amorphous SiO2 with 4.1 OH per nm², band of the Mo-O stretch of O bonded to Mo (one mode per cell) at the reacting site after the step O-H* + O-MoOCl3* → (O)2MoOCl2* + HCl (earlier: MoOCl4 binds at O-H and loses Cl as HCl), 1.5 nm² cell by rev-vdW-DF2 (remark: not checked against measurements; one small patch, and a learned potential made the glass; the product may have lower forms) => infrared intensity I_⊥ (per cell, field perpendicular to the surface plane) 29 km/mol